First-principles data

compound, symmetry, case, functional, remark, migration barrier for 3D percolation [eV], highest TS energy among impurity hops [eV]
diamond-cubic C, Fd-3m, "vacancy-assisted diffusion of substitutional In on C sites, -2 charge state, unpaired electrons: 1", r2SCAN meta-GGA, "r2SCAN's barrier changed by -0.86 eV from the smaller supercell to the larger, so it may not be converged in the cell's size", 10.06, 10.06